First-principles data

According to LDA, Ca2AgHgAs2 (P-6m2) (remark: doubtful: it includes the strain energy of another functional's geometry) has an energy of formation of -0.71 eV per atom.

According to LDA, V₅Ru₃ (P4/mmm, tetragonal) (remark: doubtful: it includes the strain energy of another functional's geometry) has an energy of formation of -0.25 eV per atom.

At the MACE-MPA-0 (machine-learned potential) level, CaLa₂GeO₆ (R3̄, rhombohedral) shows an energy of formation of -3.01 eV per atom.

According to r2SCAN, Co₁₂Cu₃Pd (P6̄m2, hexagonal) (remark: doubtful: it includes the strain energy of another functional's geometry) has an energy of formation of 0.07 eV per atom.

According to HSE06, NaFeHfTe₄ (Cm, monoclinic) (remark: doubtful: it includes the strain energy of another functional's geometry) has an energy of formation of -0.61 eV per atom.

According to SevenNet-0 (machine-learned potential), Mg4SSeTe2 (C2/m) has an energy of formation of -1.02 eV per atom.

At the WC level, Nb₂PtAg₃ (Pmm2, orthorhombic) (remark: doubtful: it includes the strain energy of another functional's geometry) shows an energy of formation of -0.01 eV per atom.

At the LDA level, rock-salt HgSe (starting from the halite prototype) shows an energy of formation of -0.12 eV per atom. Measurements on HgSe (cubic, F-43m) find a formation enthalpy of -59 kJ/mol.